Simulation summary

Compound; Symmetry; Case; Functional; Energy given off on taking up O2 [eV per molecule]; Mass that the first step takes up as O2 [%]
AcB6; Pm-3m, #221; species: O2; r²SCAN; 8.86; 21.0